Formula	Symmetry	Theory	Result
indium vanadate-V	-	hybrid DFT (HSE06)	calculated band gap 3.05 eV
AlNaS2	I-42d, tetragonal	HSE06+D3	magnetic moment 0.00 μB/atom
Li3AlMo2O14As2	P-1, triclinic	DFT (r2SCAN)	formation energy -2.10 eV/atom
La2BaO4	Fd-3m, cubic	DFT (r2SCAN)	lattice thermal conductivity in its best direction at 300 K by the Boltzmann equation in r2SCAN 7.05 W/(m K)
Mg2Ag3SbO6	R-3c, rhombohedral	HSE06 with spin-orbit coupling, on the junction's k-mesh	calculated band gap of the junction's crystal, with spin-orbit coupling 2.35 eV
PdSr4O6	R-3c, rhombohedral	DFT (r2SCAN)	density 5.65 g/cm³; energy above competing phases -28 meV/atom; cohesive energy 5.02 eV/atom
spinel Sc2CdSe4	-	DFT (r2SCAN)	bulk modulus 64 GPa
BaHfB2O6	R-3c, rhombohedral	hybrid DFT (HSE06)	free path beyond which half of the heat is carried at 300 K by the Boltzmann equation in HSE06 11.8 nm; mean lattice thermal conductivity with one isotope of each element at 300 K by the Boltzmann equation in HSE06 2.50 W/(m K); share of the heat-carrying phonons' scattering that is by four-phonon collisions at 300 K by the Boltzmann equation in HSE06 22.3 %